Computed values

MgCuBi [F-43m, #216], on the lattice of MgCuSn / DFT-PBEsol (remark: without LO-TO splitting) / highest zone-center phonon: 230 cm-1
TiWC2 [P-6m2, #187] / WC / volume: 10.4 Å³/atom
ordered K1.25Na0.75O [P-43m, #215] / PET-OMAD-S (machine-learned potential) (remark: doubtful: the cell and its end members may not have kept one structure) / energy of mixing from Na2O and K2O in the Fm-3m structure: 57.79 meV/atom
B3As2Bi [P3m1, #156] / GW (G₀W₀@PBE) / theoretical smallest direct gap: 1.364 eV
In2BAs2Sb [I-4m2] / MACE-MPA-0 (machine-learned potential) (remark: doubtful: it relaxed to a cell whose proportions differ from the given one's by over 8%; without LO-TO splitting) / highest zone-center phonon: 371 cm-1
cubic BP, +1.6% uniaxial strain along [001] / DFT-PBEsol / Poisson's ratio (Hill average): 0.129 / longitudinal speed of sound in a polycrystal: 11.26 km/s / transverse speed of sound in a polycrystal: 7.354 km/s / elastic Debye temperature: 1058 K [experimental value: unstrained BP (F-43m): Poisson's ratio = 0.19, Debye temperature = 985 K]
ordered In0.5Al0.5Sb [P3m1, #156] / DFT-PBEsol / density: 5.023 g/cm³ / mean distance to the nearest neighbour: 2.710 Å / lattice constant a: 4.470 Å / lattice constant c: 7.363 Å / mean distance from the Sb site to its 4 nearest neighbours: 2.746 Å
scheelite-type SrMoO4 [I4_1/a, #88] / DFT-r2SCAN / lattice constant a: 5.420 Å / lattice constant c: 11.98 Å / density: 4.671 g/cm³ / mean distance to the nearest neighbour: 1.912 Å [experimental value: a = 5.36, c = 11.94 Å (scheelite), density = 4.662 g/cm³ (298 K)]